First-principles data

DFT-PBEsol predicts that a neutral As vacancy (next to 1 Ga and 3 In) in In6GaP4As3 (space group Cm) (42-atom cell, from the pure elements) has an E_f of 2.2 eV.
r²SCAN+rVV10 predicts that tetragonal LaRhPtAl2 (space group P4/nmm) has an electronic DOS in a window of about ±0.2 eV centered on the Fermi energy of 0.510 states/eV per atom.
DFT-r2SCAN predicts that N substituting for O (next to 1 Co and 1 Mn) in Sr2LaCoMnO7 (space group I4mm) (1 in 28) (remark: doubtful) has a total spin moment m_s of the cell of 21 Bohr magnetons.
HSE12 gives the (11-20) surface of rhombohedral Fe3Ga2 (space group R-3m) (film thickness 4.0 Å) (remark: doubtful: the cells may be in different spin or electronic states, so their differences needn't come from the stated change) an electronic DOS in a window of about ±0.2 eV centered on the Fermi energy of 0.154 states/eV per atom, an electron spin polarization in an energy window around E_F of 58.21 % and a largest single-site spin moment (m_max) of 3.290 Bohr magnetons.